How well do first-principles methods describe arsenopyrite-type RuAsS?

### Density
| source | value | notes |
|---|---|---|
| r2SCAN+rVV10 | 7.15 g/cm³ | calculated |
| HSE06+D3 | 7.48 g/cm³ | calculated |
| r²SCAN | 7.09 g/cm³ | calculated |
| PBEsol | 7.233 g/cm³ | calculated |
| HSE06 | 7.24 g/cm³ | calculated |
| expt. | 7.08 g/cm³ | ruarsite |

### Band gap
| source | value | notes |
|---|---|---|
| B1WC | 1.71 eV | calculated |
| HSE06 | 1.57 eV | calculated |
| HSE06+D3 | 1.63 eV | calculated |
| PBEsol | 0.98 eV | calculated |
| r²SCAN | 1.02 eV | calculated |
| r2SCAN+rVV10 | 1.03 eV | calculated |
| PW91 | 0.98 eV | calculated |
| LDA | 1.00 eV | calculated |
| revPBE | 0.97 eV | calculated |
| GLLB-SC | 1.34 eV | calculated |
| G0W0 with spin-orbit coupling | 1.33 eV | calculated |
| mTASK | 1.12 eV | calculated |
| rev-vdW-DF2 | 0.94 eV | calculated |
| GW (G0W0 from r2SCAN) | 1.33 eV | calculated |
| expt. | 1.2 eV | optical gap, arsenopyrite type, 298 K, approximate, diffuse reflectance |